DFT results

ordered Hf0.5Ti0.5SiO4 (#44)
functional: hybrid DFT (HSE06)
D_calc: 5.949 g/cm³
mean NN distance: 1.793 Å
lattice parameter along the a axis: 6.189 Å
unit cell dimension b: 6.353 Å
length of lattice vector c: 5.829 Å
mean interatomic distance between silicon and its 6 nearest neighbouring atoms: 1.823 Å

W4ReMo3Sn4 (#38)
functional: DFT (r2SCAN)
D_calc: 12.57 g/cm³
mean NN distance: 2.736 Å
lattice parameter along the a axis: 4.499 Å
unit cell dimension b: 4.499 Å
length of lattice vector c: 21.99 Å
mean interatomic distance between molybdenum and its 13 nearest neighbouring atoms: 2.928 Å

Zr3S5Te (#146)
functional: HSE06+D3
D_calc: 4.123 g/cm³
mean NN distance: 2.592 Å
lattice parameter along the a axis: 6.427 Å
length of lattice vector c: 18.97 Å
mean interatomic distance between zirconium and its 6 nearest neighbouring atoms: 2.613 Å

Cd4ZnHgSe5Te (Cm)
functional: hybrid DFT (HSE06)
D_calc: 5.897 g/cm³
mean NN distance: 2.618 Å
lattice parameter along the a axis: 16.11 Å
unit cell dimension b: 4.338 Å
length of lattice vector c: 10.36 Å
conventional unit cell angle β: 105.6 deg

Mo2W2PdPt7 (Pmm2)
functional: DFT (r2SCAN)
D_calc: 18.56 g/cm³
mean NN distance: 2.731 Å
lattice parameter along the a axis: 2.765 Å
unit cell dimension b: 3.962 Å
length of lattice vector c: 16.59 Å
mean interatomic distance between platinum and its 12 nearest neighbouring atoms: 2.781 Å

Ta4Nb3W3 (#38)
functional: DFT (r2SCAN)
D_calc: 14.95 g/cm³
mean NN distance: 2.803 Å
lattice parameter along the a axis: 4.593 Å
unit cell dimension b: 4.589 Å
length of lattice vector c: 16.38 Å
mean interatomic distance between tungsten and its 8 nearest neighbouring atoms: 2.792 Å

ordered CsRu2As0.5P1.5 (#38)
functional: DFT (r2SCAN)
D_calc: 5.953 g/cm³
mean NN distance: 2.581 Å
lattice parameter along the a axis: 5.738 Å
unit cell dimension b: 5.736 Å
length of lattice vector c: 14.20 Å
mean interatomic distance between arsenic and its 4 nearest neighbouring atoms: 2.423 Å

Mn2SiGe (P21)
functional: DFT-PBEsol
D_calc: 7.398 g/cm³
mean NN distance: 2.305 Å
mean interatomic distance between silicon and its 13 nearest neighbouring atoms: 2.611 Å
mean interatomic distance between germanium and its 13 nearest neighbouring atoms: 2.624 Å

K4Ag2Au2SeS3 (Imm2)
functional: DFT (r2SCAN)
D_calc: 5.109 g/cm³
mean NN distance: 2.779 Å
lattice parameter along the a axis: 4.397 Å
unit cell dimension b: 18.46 Å
length of lattice vector c: 7.540 Å
mean interatomic distance between sulfur and its 3 nearest neighbouring atoms: 2.499 Å

Sc4SbS4 (#12)
functional: DFT (r2SCAN)
D_calc: 3.650 g/cm³
mean NN distance: 2.587 Å
lattice parameter along the a axis: 12.79 Å
unit cell dimension b: 3.772 Å
length of lattice vector c: 9.402 Å
conventional unit cell angle β: 120.4 deg

Sc6PtSeS (P-6)
functional: DFT-PBEsol
D_calc: 5.610 g/cm³
mean NN distance: 2.733 Å
lattice parameter along the a axis: 7.366 Å
length of lattice vector c: 3.627 Å
mean interatomic distance between selenium and its 9 nearest neighbouring atoms: 2.880 Å
mean interatomic distance between sulfur and its 9 nearest neighbouring atoms: 2.803 Å

B2CV6 (#148)
functional: DFT (r2SCAN)
D_calc: 5.608 g/cm³
mean NN distance: 2.049 Å
lattice parameter along the a axis: 5.049 Å
length of lattice vector c: 13.65 Å
mean interatomic distance between carbon and its 6 nearest neighbouring atoms: 2.039 Å
mean interatomic distance between boron and its 6 nearest neighbouring atoms: 2.085 Å

Hg2ZnCd3S2Se4 (#1)
functional: hybrid DFT (HSE06)
D_calc: 6.093 g/cm³
mean NN distance: 2.513 Å
lattice parameter along the a axis: 7.327 Å
unit cell dimension b: 7.338 Å
length of lattice vector c: 7.339 Å
mean interatomic distance between zinc and its 4 nearest neighbouring atoms: 2.460 Å

Ca3Cu6As3Sb2P (P31m)
functional: DFT (r2SCAN)
D_calc: 5.505 g/cm³
mean NN distance: 2.496 Å
lattice parameter along the a axis: 7.218 Å
length of lattice vector c: 6.692 Å
mean interatomic distance between antimony and its 4 nearest neighbouring atoms: 2.578 Å
mean interatomic distance between phosphorus and its 4 nearest neighbouring atoms: 2.283 Å

ordered CuAl0.5In0.25Ga0.25O2 (#12)
functional: hybrid DFT (HSE06)
D_calc: 5.781 g/cm³
mean NN distance: 1.885 Å
lattice parameter along the a axis: 10.46 Å
unit cell dimension b: 6.000 Å
length of lattice vector c: 6.661 Å
conventional unit cell angle β: 121.5 deg

Mg2Cd2SeTe3 (Amm2)
functional: DFT (r2SCAN)
D_calc: 4.678 g/cm³
mean NN distance: 2.714 Å
lattice parameter along the a axis: 4.523 Å
unit cell dimension b: 9.062 Å
length of lattice vector c: 12.73 Å
mean interatomic distance between cadmium and its 4 nearest neighbouring atoms: 2.797 Å

SnPb2TeO4Br2 (Amm2)
functional: hybrid DFT (HSE06)
D_calc: 7.179 g/cm³
mean NN distance: 2.376 Å
lattice parameter along the a axis: 5.545 Å
unit cell dimension b: 5.674 Å
length of lattice vector c: 13.01 Å
mean interatomic distance between lead and its 4 nearest neighbouring atoms: 2.553 Å

Ir2SbAsTe2 (P21)
functional: hybrid DFT (HSE06)
D_calc: 11.15 g/cm³
mean NN distance: 2.576 Å
lattice parameter along the a axis: 6.287 Å
unit cell dimension b: 6.286 Å
length of lattice vector c: 6.304 Å
conventional unit cell angle β: 91.11 deg

Li3PSO3 (#8)
functional: DFT-PBEsol
D_calc: 2.324 g/cm³
mean NN distance: 1.772 Å
lattice parameter along the a axis: 6.699 Å
unit cell dimension b: 6.790 Å
length of lattice vector c: 5.165 Å
conventional unit cell angle β: 126.7 deg

Ti2TaNbRu2Al10 (I4/mmm)
functional: DFT (r2SCAN)
D_calc: 5.716 g/cm³
mean NN distance: 2.690 Å
lattice parameter along the a axis: 5.387 Å
length of lattice vector c: 16.85 Å
mean interatomic distance between tantalum and its 12 nearest neighbouring atoms: 2.822 Å
mean interatomic distance between niobium and its 12 nearest neighbouring atoms: 2.826 Å

Ta5Te4 (#87)
functional: DFT-PBEsol
D_calc: 12.41 g/cm³
mean NN distance: 2.780 Å
lattice parameter along the a axis: 10.22 Å
length of lattice vector c: 3.623 Å
mean interatomic distance between tantalum and its 7 nearest neighbouring atoms: 2.844 Å

ordered CdSnSe0.25S1.25Te0.5 (#107)
functional: DFT (r2SCAN)
D_calc: 5.837 g/cm³
mean NN distance: 2.725 Å
lattice parameter along the a axis: 5.807 Å
length of lattice vector c: 23.94 Å
mean interatomic distance between selenium and its 6 nearest neighbouring atoms: 2.913 Å
mean interatomic distance between sulfur and its 6 nearest neighbouring atoms: 2.923 Å

Ba6RuOsN6O (#146)
functional: DFT (r2SCAN)
D_calc: 6.199 g/cm³
mean NN distance: 2.232 Å
lattice parameter along the a axis: 8.084 Å
length of lattice vector c: 17.26 Å
mean interatomic distance between osmium and its 3 nearest neighbouring atoms: 1.806 Å
mean interatomic distance between ruthenium and its 3 nearest neighbouring atoms: 1.826 Å

ZrSiO4 (#31)
functional: hybrid DFT (HSE06)
D_calc: 4.604 g/cm³
mean NN distance: 1.874 Å
lattice parameter along the a axis: 2.984 Å
unit cell dimension b: 9.681 Å
length of lattice vector c: 4.577 Å
mean interatomic distance between silicon and its 6 nearest neighbouring atoms: 1.852 Å
measured: ZrSiO4 (zircon, I41/amd): density 4.68 g/cm³ (theoretical density)

SrMg6In2 (P4/mmm)
functional: DFT (r2SCAN)
D_calc: 3.325 g/cm³
mean NN distance: 3.027 Å
lattice parameter along the a axis: 4.674 Å
length of lattice vector c: 10.59 Å
mean interatomic distance between indium and its 5 nearest neighbouring atoms: 2.891 Å

Ru4Pt2CoNiAl8 (#139)
functional: DFT-PBEsol
D_calc: 8.965 g/cm³
mean NN distance: 2.555 Å
lattice parameter along the a axis: 5.985 Å
length of lattice vector c: 11.67 Å
mean interatomic distance between cobalt and its 8 nearest neighbouring atoms: 2.581 Å
mean interatomic distance between nickel and its 8 nearest neighbouring atoms: 2.615 Å

Yb2AgAuIn4 (#38)
functional: DFT (r2SCAN)
D_calc: 9.872 g/cm³
mean NN distance: 2.899 Å
unit cell dimension b: 4.601 Å
mean interatomic distance between gold and its 9 nearest neighbouring atoms: 2.971 Å
mean interatomic distance between silver and its 9 nearest neighbouring atoms: 2.971 Å

Co3Rh5Zn4B4 (#1)
functional: DFT (r2SCAN)
D_calc: 9.272 g/cm³
mean NN distance: 2.162 Å
lattice parameter along the a axis: 5.669 Å
unit cell dimension b: 5.867 Å
length of lattice vector c: 6.211 Å
mean interatomic distance between rhodium and its 3 nearest neighbouring atoms: 2.130 Å

Co3PdZr2Si4 (C222)
functional: DFT (r2SCAN)
D_calc: 6.916 g/cm³
mean NN distance: 2.365 Å
lattice parameter along the a axis: 5.318 Å
unit cell dimension b: 9.817 Å
length of lattice vector c: 5.317 Å
mean interatomic distance between cobalt and its 4 nearest neighbouring atoms: 2.258 Å

Co6Si3Ge (Cm)
functional: DFT (r2SCAN)
D_calc: 7.332 g/cm³
mean NN distance: 2.270 Å
lattice parameter along the a axis: 11.45 Å
unit cell dimension b: 3.764 Å
length of lattice vector c: 6.524 Å
conventional unit cell angle β: 124.7 deg

ordered Mg0.4Zn0.4Cd0.2Se0.8Te0.2 (#8)
functional: DFT-PBEsol
D_calc: 4.652 g/cm³
mean NN distance: 2.525 Å
lattice parameter along the a axis: 34.59 Å
unit cell dimension b: 4.187 Å
length of lattice vector c: 7.265 Å
conventional unit cell angle β: 93.98 deg

YSc2Hf3C6 (C2/m)
functional: DFT (r2SCAN)
D_calc: 8.248 g/cm³
mean NN distance: 2.311 Å
lattice parameter along the a axis: 5.771 Å
unit cell dimension b: 9.997 Å
length of lattice vector c: 5.814 Å
conventional unit cell angle β: 109.3 deg